DFT (r2SCAN) gives Ru at the Σ9 (111)/(-1-15)[1-10] ATGB of fcc Cu (substitutional at a Cu site 3.2 Å from the GB plane, one solute per 1.00 nm²) (remark: this method missed its lab check) a segregation energy relative to a substitutional site in bulk Cu (negative = favorable segregation) of -0.09 eV.
RPBE predicts that Ru at the Cu/TaN coincidence phase boundary, (111) plane of Cu against the N-terminated (0001) plane of WC-type TaN (area per solute 0.66 nm², supercell with 4:3 surface cells, rotation angle 30°, in-plane strains in TaN of -0.6% and -0.6%) (remark: not checked against measurements; an idealized interface, with no sites tried inside the TaN) has an energy change on moving the solute from a substitutional site in bulk Cu to the most stable segregation site of -0.26 eV.
RPBE gives indium at the coincidence-lattice interface of copper (111) with the oxygen-terminated (0001) face of α-quartz SiO<sub>2</sub> (area per solute 0.66 nm², supercell with 4:1 surface cells, rotation angle 0°, in-plane strains in SiO<sub>2</sub> of 2.8% and 2.8%) (remark: not checked against measurements; an idealized interface, with no sites tried inside the SiO2) an energy change on moving the solute from a substitutional site in bulk Cu to the most stable segregation site of -0.64 eV.
RPBE predicts that Sn at the coincidence interface of Cu(111) with Ti-terminated TiN(111) (one solute atom per 0.66 nm², matched at 4:3 surface cells, rotated by 30°, TiN strained by -2.4% and -2.4%) (remark: not checked against measurements; an idealized interface, with no sites tried inside the TiN) has an energy change on moving the solute from a substitutional site in bulk Cu to the most stable segregation site of -0.41 eV.
DFT (r2SCAN) predicts that fluorine at the coincidence-lattice interface between the (111) face of Cu and the (0001) face of Ru (one impurity atom per 0.72 nm², near-coincidence match of 13:12 surface cells, in-plane rotation 16.1°, misfit accommodated by straining the ruthenium -2.7% and -2.7%) (remark: not checked against measurements; an idealized interface, with no sites tried inside the Ru) has an energy change on moving the solute from a substitutional site in bulk Cu to the most stable segregation site of -0.54 eV.
DFT (r2SCAN) gives Mg at the coincidence heterointerface formed by Ta-terminated trigonal Ta<sub>2</sub>N(0001) and Cu(111) (area per solute 0.72 nm², supercell with 13:9 surface cells, rotation angle 13.9°, in-plane strains in Ta<sub>2</sub>N of -1.2% and -1.2%) (remark: not checked against measurements; an idealized interface, with no sites tried inside the Ta2N) an energy change on moving the solute from a substitutional site in bulk Cu to the most stable segregation site of -0.13 eV.
DFT (PBEsol) gives phosphorus at the coincidence interface of copper (111) with silicon-terminated 3C-SiC(111) (area per solute 0.72 nm², supercell with 13:9 surface cells, rotation angle 13.9°, in-plane strains in SiC of -1.4% and -1.4%) (remark: not checked against measurements; an idealized interface, with no sites tried inside the SiC) an energy change on moving the solute from a substitutional site in bulk Cu to the most stable segregation site of -0.78 eV.
DFT (r2SCAN) predicts that tungsten at the coincidence-lattice interface of copper (111) with the (0001) face of β-phase Si<sub>3</sub>N<sub>4</sub> (solute occupying the most open Cu site, one per 0.50 nm², surface cells matched 9:1, rotated by 0°, Si<sub>3</sub>N<sub>4</sub> strained -0.3% and -0.3%) (remark: not checked against measurements; an idealized interface, with no sites tried inside the Si3N4) has a segregation energy relative to a substitutional site in bulk Cu (negative = favorable segregation) of 0.47 eV.